DFT results

At the HSE06 ΔSCF on r2SCAN+rVV10 geometries level, a surface Hf atom (bonded to 6 O, and to N of the adsorbate; 1.5 Å below the adsorbate-free surface's top heavy atom) beside the adsorbed product of the step O-H* + O-Zr(C5H5)(NMe2)2* → (O)2Zr(C5H5)(NMe2)* + HNMe2 (earlier: ZrCp(NMe2)3 binds at O-H and loses NMe2 as HNMe2) on hydroxyl-covered monoclinic HfO₂(-111) with OH densities of 2.3 nm⁻² (terminal) and 2.3 nm⁻² (bridging) (coverage = 0.76/nm2) (remark: its lab check passed, but had no case like this; its calibration, in a metal, may not carry over; the product may have lower forms; less sure for a transition metal in a compound) shows a Hf 4f7/2 binding energy (referenced to the vacuum level of the adsorbate-free surface, calibrated to one measured line) of 21.20 eV.